DFT results

harmonic transition-state theory on rev-vdW-DF2 gives the reaction Rh(acac)(CO)2* → Rh(CH3C(O)CHC(CH2)O)(CO)2* + H* on Rh(100) (acac: acetylacetonate) (remark: this method missed its lab check on barriers) a log10 of the forward rate constant in s⁻¹ (200 °C) of 9.2, a log10 of the forward rate constant in s⁻¹ (300 °C) of 9.9, a log10 of the forward rate constant in s⁻¹ (400 °C) of 10.5, a log10 of the backward rate constant in s⁻¹ (300 °C, per site at unit coverages) of 7.6 and a log10 of the reaction probability per collision from the gas (300 °C) of 0.0.
harmonic transition-state theory on rev-vdW-DF2 predicts that the reaction SiCl* → Cl* + Si* on Ni-terminated δ-Ni2Si(100) (axes b < a < c) precovered with 15.3 Si per nm² (1.05 nm² cell) (remark: this method missed its lab check on clean surfaces' barriers; the surface itself rearranges; the barrier may be too high, as the path starts above the reactants' lowest state) has a log10 of the forward rate constant in s⁻¹ (200 °C) of 4.5, a log10 of the forward rate constant in s⁻¹ (300 °C) of 6.0 and a log10 of the forward rate constant in s⁻¹ (400 °C) of 7.1.